{"formula": "Ag₂Ga", "sg": "Cmcm, #63", "xc": "GGA-PBEsol", "formation energy [eV/atom]": -0.05}
{"formula": "CrCoSi", "sg": "P6₃/mmc, #194", "xc": "PET-OMat-S (machine-learned potential)", "formation energy [eV/atom]": -0.34}
{"formula": "ordered Cu₃Si₀.₅Ge₀.₅", "sg": "Pmm2, #25", "case": "1 + 1 superlattice", "xc": "SG4", "remark": "doubtful: it includes the strain energy of another functional's geometry", "formation energy [eV/atom]": -0.11}
{"formula": "W₂CoIr", "sg": "Pmma, #51", "case": "2 + 2 superlattice", "xc": "DFT-LDA", "remark": "doubtful: it includes the strain energy of another functional's geometry", "formation energy [eV/atom]": -0.13}
{"formula": "Nb6InSn", "sg": "P-4m2", "case": "2 + 2 superlattice", "xc": "r2SCAN meta-GGA", "formation energy [eV/atom]": -0.14}
{"formula": "MoIrCo₂", "sg": "Amm2, #38", "xc": "MACE-MPA-0 (machine-learned potential)", "formation energy [eV/atom]": -0.12}
{"formula": "HfZrNi₂Au₂Si₄", "sg": "P4̄m2, #115", "case": "1 + 1 superlattice", "xc": "WC", "remark": "doubtful: it includes the strain energy of another functional's geometry", "formation energy [eV/atom]": -0.53}
{"formula": "VSnO₄", "sg": "P4̄2₁m, #113", "case": "2 + 2 superlattice", "xc": "RPA@r2SCAN", "formation energy [eV/atom]": -2.14}
{"formula": "SrRhO", "sg": "P4₂/mmc, #131", "xc": "SevenNet-l3i5 (machine-learned potential)", "remark": "doubtful: it relaxed to a cell whose proportions differ from the given one's by over 8%", "formation energy [eV/atom]": -1.13}
{"formula": "CsAg2BrCl2", "sg": "Cmcm", "xc": "MS2", "remark": "doubtful: it includes the strain energy of another functional's geometry", "formation energy [eV/atom]": -0.96}
{"formula": "Zn₂SnPbPBi₂Sb", "sg": "P1, #1", "case": "1 + 1 superlattice", "xc": "SCAN+rVV10", "remark": "doubtful: it includes the strain energy of another functional's geometry", "formation energy [eV/atom]": 0.03}
{"formula": "PdPtAuZn", "sg": "P4/mmm, #123", "case": "2 + 2 superlattice", "xc": "r2SCAN+rVV10", "remark": "doubtful: it includes the strain energy of another functional's geometry", "formation energy [eV/atom]": -0.31}
{"formula": "CoNiCuAl₃", "sg": "Pmmm, #47", "case": "1 + 1 superlattice", "xc": "r2SCAN meta-GGA", "remark": "doubtful: it includes the strain energy of another functional's geometry", "formation energy [eV/atom]": -0.50}
{"formula": "Mo₂CoCu", "sg": "Pmm2, #25", "xc": "TM", "remark": "doubtful: it includes the strain energy of another functional's geometry", "formation energy [eV/atom]": 0.16}
{"formula": "Ta2Zn3Pt3", "sg": "Pmc21", "case": "2 + 2 superlattice", "xc": "MACE-MPA-0 (machine-learned potential)", "formation energy [eV/atom]": -0.30}
{"formula": "Mo₂RhNi", "sg": "Pmmn, #59", "xc": "SevenNet-0 (machine-learned potential)", "formation energy [eV/atom]": -0.19}